## ScYAlN$_{3}$ [P3m1]
GGA-PBEsol results
remark: doubtful: the gap is so narrow that the bands may be inverted
reciprocal of the direction-averaged inverse hole effective mass: 0.421 m_0

## BeZnS2 [P-4m2]
r²SCAN results
reciprocal of the direction-averaged inverse hole effective mass: 0.457 m_0

## B1 strontium sulfide
GGA-PBEsol results
reciprocal of the direction-averaged inverse hole effective mass: 0.503 m_0
arithmetic mean of the Voigt and Reuss shear moduli: 34.66 GPa
Young's modulus E in the Hill approximation: 85.46 GPa
second-order elastic constant C$_{11}$: 122.9 GPa
second-order elastic constant C$_{12}$: 18.55 GPa

## gamma-copper(I) iodide
revPBE results
reciprocal of the direction-averaged inverse hole effective mass: 0.428 m_0
lab value: hole mass 1.4 m_e (from emission band temperature shift, exciton-electron collision emission)

## InAlP2 [P-4m2], +2.4% biaxial strain in the (100) plane
GGA-PBEsol results
reciprocal of the direction-averaged inverse hole effective mass: 0.231 m_0
arithmetic mean of the Voigt and Reuss shear moduli: 37.95 GPa
Young's modulus E in the Hill approximation: 95.50 GPa
E$_{strained}$ − E$_{unstrained}$: 11.96 meV atom⁻¹
direction-averaged in-plane stress σ$_{ip}$ (positive for tension): 3.450 GPa

## LiBeSb [P4/nmm]
AM05 results
reciprocal of the direction-averaged inverse hole effective mass: 0.224 m_0

## matlockite-type BaFCl [P4/nmm]
PBE+D3 results
reciprocal of the direction-averaged inverse hole effective mass: 1.495 m_0

## zinc-blende silicon carbide, ε$_{biax}$ = +0.5% in the (001) plane
GFN1-xTB (tight binding) results
reciprocal of the direction-averaged inverse hole effective mass: 0.724 m_0
E$_{strained}$ − E$_{unstrained}$: 0.615 meV atom⁻¹
direction-averaged in-plane stress σ$_{ip}$ (positive for tension): 1.741 GPa
lab value: unstrained SiC (3C, F-43m): hole mass 0.45 m_e